DFT results

With linear response in PBEsol, we obtain for CoPdBe2 [P4/mmm] an electron-phonon coupling constant of 0.13.

Calculations on Br3 Cs1 Yb1 [Pm-3m] with HSE06 yield a computed min. direct gap of 2.99 eV.

Calculations on Ba1 S3 Te1 [P21/m] with r2SCAN with independent particles and HSE06's gap, at 589 nm yield a birefringence at 589 nm (if below the direct band gap) of 0.481 and a sub-direct-gap refractive index n(589 nm) of 2.54.

With r2SCAN, we obtain for Tl2Bi2MgTe5 [P3m1] a magnetic moment per atom of 0.0 μB/atom.

With r2SCAN, we obtain for B1 Be1 C2 Sc2 [Imm2] a magnetic moment per atom of 0.0 μB/atom.

Calculations on Cl1 N1 Th1 [P4/nmm] with the Bethe-Salpeter equation (on r2SCAN's bands) yield an exciton singlet–triplet splitting of 23.0 meV and a Bethe-Salpeter binding energy Eb of the first singlet exciton of 0.315 eV.

With HSE06, we obtain for C1 Li1 Y1 [P4/nmm] a computed band gap of 0.0 eV.

Calculations on Ir1 Li1 Pt1 Zr1 [F-43m] with r2SCAN yield a theoretical density of 12.82 g/cm3, an energy relative to the most stable decomposition products of 46 meV atom⁻¹, a cohesive energy of 5.82 eV per atom and an electronic density of states at the Fermi level N(EF) of 0.24 per eV per atom.

With r2SCAN+D4, we obtain for HgAsO3 [P-31m] a lowest optical phonon frequency of 30 cm^-1, an ω_max(Γ) with LO–TO splitting of 760 cm^-1, a total hyperbolic bandwidth of 298 cm^-1 and a wavenumber of the lowest infrared-active vibration of 73 cm^-1.

Calculations on TiGa2Si [I4/mmm] with r2SCAN yield a volume per atom of 15 A^3/atom.

Calculations on K2PtCl6-type Rb2TiCl6 with the Bethe-Salpeter equation (on r2SCAN's bands) yield a Bethe-Salpeter binding energy Eb of the first singlet exciton of 1.764 eV, a first bright exciton energy above S1 of 433 meV, a total oscillator strength of the lowest bright exciton of 0.87 per nm³ and an exciton singlet–triplet splitting of 171.0 meV.

With r2SCAN, we obtain for Ag1 Cd2 F6 Nb1 [R-3] a width of the transparency window above the lowest plasmon of 1.69 eV, an energy width of the hyperbolic regime of 3.02 eV, a C* value in CIELAB colour space of 4, a CIE 1976 lightness (L*) of 84, a red–green coordinate a* of -1 and a b* value of 4.

With PBEsol, we obtain for C1 Hf3 N2 [Immm] a formation energy of -1.6 eV per atom.

With r2SCAN, we obtain for Hg1 O6 Sr1 Ti2 [Pmc21] a static relative permittivity of 60.

With r2SCAN+rVV10, we obtain for Ca2 Ge1 I6 [R-3] a formation energy of -1.3 eV per atom.

With r2SCAN+rVV10, we obtain for SrAgAs [P63/mmc] a formation energy of -0.9 eV per atom.

Calculations on Br12 Li4 Mn1 Zr2 [Cmmm] with a learned potential, at 300 K with vibrations, on a structure that the potential relaxed and DFT didn't yield a finite-temperature volume V at 300 K (MLIP, vibrations included) of 25.80 A^3/atom.

Calculations on In1 Sc1 Sn5 Th1 [P4/mmm] (nonmagnetic calculation) with r2SCAN+rVV10 yield a volume per atom of 25 A^3/atom.

Calculations on N2 Na1 Re1 [R3m] with r2SCAN yield a volume per atom of 10 A^3/atom.

With r2SCAN, Reuss's bound at 300 K, we obtain for Ca3LaPd4 [Im-3m] a BR (300 K, r2SCAN) of 60.4 GPa.

Calculations on ferroelectric LiNbO3 [R3c] with r2SCAN yield a formation energy of -2.8 eV per atom. In the lab, it shows a formation enthalpy of -1365.2 kJ/mol (hexagonal, 298 K).

With r2SCAN, we obtain for Al2 Ga2 Na1 [I4/mmm] a bulk resistivity at room temperature of 9 micro-ohm cm.

With r2SCAN, we obtain for Cl6 Cu1 Nb1 [R3] a formation energy of -1.3 eV per atom.

With r2SCAN, we obtain for Cu2 Hg1 Ti1 [Fm-3m] a volume per atom of 15 A^3/atom.